DFT results

CdSnO3 (space group R3c) / SCAN / effective mass of electrons 0.18 m0
SrCu2In2 (space group I4/mmm) / hybrid DFT (HSE06) / minimum optical phonon frequency ω_min at the Γ point (imaginary modes negative) 81.89 cm⁻¹
NbW2Mo9 (space group Immm), biaxially strained by -0.75% in the (010) plane / PET-OMat-S (machine-learned potential) / V/N 15.9 Å3/atom
BaAg2S2 (space group P-3m1) / M06 / calculated band gap 2.63 eV
ScFBrI (space group R3m) / vdW-DF-C09 / G_VRH 18.89 GPa / VRH-averaged elastic modulus E 49.34 GPa / elastic constant C11 105.4 GPa / elastic constant C12 54.40 GPa / elastic constant C13 15.75 GPa
Al3GaSb2Bi2 (space group Fmm2), uniaxial [010] strain of -2% / DFT (r2SCAN) (remark: without LO-TO splitting) / ω_max(Γ) 325 cm⁻¹
HfZrCdAg (space group P4mm) / PET-MAD-S 1.6 (machine-learned potential) (remark: doubtful: it relaxed to a cell whose proportions differ from the given one's by over 8%) / V/N 20.6 Å3/atom
Ag2Ga2TeS3 (space group C2) / B1WC / calculated band gap 1.79 eV
GaAl2N3 (space group Imm2), at 9 GPa / DFT (r2SCAN) (remark: without LO-TO splitting) / ω_max(Γ) 777 cm⁻¹
ZrNbVN3 (space group P6322) / DFT (PBEsol) / mean density of states in a window of roughly ±0.4 eV centred on EF 0.483 states/eV per atom / spin polarisation in the vicinity of the Fermi level -5.24 % / G_VRH 163.9 GPa / VRH-averaged elastic modulus E 413.7 GPa / elastic constant C11 442.1 GPa / elastic constant C12 200.2 GPa
Hf2CrN (space group R-3m) / PET-OMat-S (machine-learned potential) / bulk modulus K 120 GPa
K3CrMo2O6 (space group C2/m) / DFT (PBEsol) (remark: not the ground state) / net magnetic moment μ 0.25 μ_B/atom
ZrPd2P2 (space group P-3m1) / PET-OMat-S (machine-learned potential) / bulk modulus K 142 GPa
ScIn3O4Cl2Br2 (space group Fmm2) / rVV10 / G_VRH 21.94 GPa / VRH-averaged elastic modulus E 55.12 GPa / maximum phonon frequency at Γ (simulation cell) 588.9 cm⁻¹ / energy relative to the composition-weighted average of Sc2O2ClBr and In2O2ClBr in their Pmm2 forms 21.07 meV atom⁻¹ / Poisson's ratio (Voigt–Reuss–Hill average) 0.256
Ta2PtAl3 (space group P3m1) / r2SCAN+SOC / formation energy -0.26 eV atom⁻¹
LaMn2AlGaSi (space group P4mm) / MS-PBEl (remark: doubtful: it relaxed to a cell whose proportions differ from the given one's by over 8%) / net magnetic moment μ 0.93 μ_B/atom